{"compound": "W_Ir in Ir(111) (site depth 2.2 Å)", "method": "r²SCAN+rVV10 on rescaled rev-vdW-DF2 geometries", "remark": "the same calculation in rev-vdW-DF2 missed its lab check on pure metals", "W-for-Ir substitution energy vs. solid tungsten and iridium [eV]": -1.84, "E_seg (vs. equivalent site 4.4 Å deep, negative when this site is preferred) [eV]": -0.54}
{"compound": "the gas-phase dissociation SbOBr → SbBr + O", "method": "r²SCAN-D4//ωB97X-D3(BJ)", "remark": "not checked against measurements", "BDE at 0 K [eV]": 4.47}
{"compound": "amorphous InGaZnO_x (In/Ga/Zn molar ratio 1/1/2)", "system": "O atom (bonded to 2 Ga and 1 Zn; 3.27 Å from the defect) at an O vacancy (charge +2; the missing O was bonded to 2 Ga and 1 Zn; nearest metals Ga at 1.7 Å, Zn at 1.9 Å, Ga at 1.9 Å, Zn at 3.3 Å and In at 3.3 Å)", "method": "LAK on r²SCAN geometries", "remark": "such values missed their lab check; a learned potential made the glass; the structure isn't a minimum in HSE06; includes a lasting rearrangement of the glass", "NQCC C_Q for ¹⁷O [MHz]": 5.27}
{"compound": "interstitial H in amorphous InGaZnO4 (cooled at 270 K/ps)", "method": "DD-PBE0", "remark": "a learned potential made the glass; not checked against measurements; some of its traps are shallow in r2SCAN, and may ionise in a larger cell", "σ[ε(+1/-1)], site-to-site [eV]": 0.23, "SD of the (+1/-1) CTL over sites, with any downhill hop taken in both charge states [eV]": 0.21}
{"compound": "Al(CH3CH(CH2)CH3)2Cp adsorbed on Al-terminated Al3Ti(110)", "method": "r²SCAN+rVV10//rev-vdW-DF2", "remark": "the same calculation in rev-vdW-DF2 missed its lab check", "E_form vs. Al(CH3CH(CH2)CH3)2Cp(g) [eV]": -0.84, "energy of formation from Al(s), CH4(g) and H2(g) [eV]": 11.42}
{"compound": "Hhfac adsorbed on Rh(111)", "system": "Hhfac: hexafluoroacetylacetone (enol)", "method": "detailed balance with unit sticking on rev-vdW-DF2", "remark": "this method missed its lab check on binding energies", "log10 of the desorption rate constant in s⁻¹ at 200 °C": -0.7, "log10 of the desorption rate constant in s⁻¹ at 300 °C": 2.8, "log10 of the desorption rate constant in s⁻¹ at 400 °C": 5.2}
{"compound": "the gas-phase dissociative ionization e⁻ + BMe2(PH3) → BMe(PH3)⁺ (rearranged) + CH3 + 2 e⁻", "method": "B2GP-PLYP-D3(BJ)//ωB97X-D3(BJ)", "remark": "not checked against measurements; a structure keeps a stray imaginary mode", "thermochemical threshold at 0 K [eV]": 9.51}
{"compound": "organosilicate glass (SiCOH) with two methyl groups to three Si (modelled as Si27C18O45H54)", "system": "reaction Si-O + NH3 → Si-NH2 + H-O of one molecule with one Si-O bond, at one 1.64 Å bond picked for a low transition state, with the attacked Si bonded to 3 O and 1 C, and the leaving O to 2 Si at an angle of 130° to the bond, at the transition state", "method": "r²SCAN+rVV10", "remark": "the glass is a bond-switching model", "imaginary frequency ν‡ with the rest of the glass network frozen [cm⁻¹]": 86, "Si(attacked)–O(leaving) distance [Å]": 2.37, "internuclear distance r between the attacked silicon and the nitrogen of the attacking molecule [Å]": 1.86, "distance between the N of the molecule and the transferred H [Å]": 1.05, "distance between the leaving O and the transferred H [Å]": 1.67}
{"compound": "AlAs", "space_group": "F-43m", "system": "in shear on (111) along [11-2], other stresses relaxed", "method": "RPBE", "true shear stress τ at γ = 1.4% [GPa]": 0.45, "true shear stress τ at γ = 3.5% [GPa]": 1.08, "true shear stress τ at γ = 7% [GPa]": 2.03, "true shear stress τ at γ = 10.5% [GPa]": 2.86, "true shear stress τ at γ = 14% [GPa]": 3.55, "true shear stress τ at γ = 17.5% [GPa]": 4.13}
{"compound": "tantalum", "space_group": "Im-3m", "system": "carbon atoms inserted at random interstitial positions, 6.0 per 100 lattice sites", "method": "LDA on PBEsol geometries", "Fermi-level DOS per atom [states/(eV atom)]": 1.1}
{"compound": "O2 adsorbed on hydroxylated rutile SnO2(110), with 4.7 terminal OH and 4.7 bridging OH per nm²", "system": "coverage 0.78 per nm², intact", "method": "ωB97M-V//r²SCAN+rVV10", "remark": "not checked against measurements; depends on the slab's thickness", "adsorption energy, negative when adsorption is favourable [eV]": -0.14}
{"compound": "HN(CH3)2 adsorbed on IrAl(110) exposing both Al and Ir atoms", "method": "detailed balance with unit sticking on rev-vdW-DF2", "remark": "this method missed its lab check on binding energies", "log10 of the desorption rate constant in s⁻¹ at 200 °C": 5.1, "log10 of the desorption rate constant in s⁻¹ at 300 °C": 7.1, "log10 of the desorption rate constant in s⁻¹ at 400 °C": 8.5}
{"compound": "gallium nitride", "system": "H-Ge pair (H_i–Ge_Ga), net spin 1 μB at charge +1 and 0 μB at charge 0, in a metastable form at charge 0", "method": "HISS", "remark": "one charge is never the lowest (negative U); the pair isn't bound at some charges; such values missed their lab check", "relaxation energy in charge state +1, from the equilibrium geometry of charge state 0 [eV]": 0.93, "S (q = +1, from the q = 0 geometry)": 23, "effective phonon energy at charge +1, +1/0 configuration coordinate [meV]": 36, "relaxation energy in charge state 0, from the equilibrium geometry of charge state +1 [eV]": 0.95, "S (q = 0, from the q = +1 geometry)": 23, "effective phonon energy at charge 0, +1/0 configuration coordinate [meV]": 38}
{"compound": "Si(100)-2×1:H, with a single H on every dimer atom", "system": "reaction Si-H* + SiH3(NSi2H6) → Si-SiH3* + disilazane, 1.18 nm² cell, gas at 10 Pa", "method": "transition-state theory on optB88-vdW//r²SCAN+rVV10", "remark": "r2SCAN+rVV10 missed its lab check on sticking probabilities", "log10 of the net rate per site in s⁻¹ at 150 °C, ignoring competing reactions": -15.3, "log10 of the net rate per site in s⁻¹ at 250 °C, ignoring competing reactions": -12.6, "log10 of the net rate per site in s⁻¹ at 350 °C, ignoring competing reactions": -10.7, "log10 of the net rate per site in s⁻¹ at 450 °C, ignoring competing reactions": -9.3}
{"compound": "the gas-phase dissociation GaCl2(NSi2H6) → GaCl2 + NSi2H6", "method": "B2GP-PLYP-D3(BJ)//ωB97X-D3(BJ)", "remark": "not checked against measurements", "BDE at 0 K [eV]": 4.07}
{"compound": "sapphire (alumina)", "system": "substitutional As impurity at the Al site (AsAl), charge -2, As relaxed off the site", "method": "HSE06 (partly with r²SCAN force constants) + T-matrix", "remark": "not checked against measurements; the defect's scattering is probably a little low; a weak resonance can come from the cell's size", "phonon frequency at the scattering resonance [THz]": 3.6}